Calculated properties

Task: estimate the r²SCAN result for an O atom (bonded to 2 In and 2 Ga; 2.70 Å from the defect) at an O vacancy (charge 0; the missing O was bonded to 3 Ga; nearest metals Ga at 1.5 Å, Ga at 2.0 Å, Ga at 2.1 Å, In at 3.5 Å and Ga at 3.7 Å) in amorphous In-Ga oxide (In:Ga = 1:5) (remark: not checked against measurements; a learned potential made the glass; with the core hole its sign may differ).
Answer: O 1s binding energy shift in the initial-state approximation, relative to the O mean in the pristine film 0.05 eV and initial-state ΔBE(O 1s) vs. the same atom without the defect 0.14 eV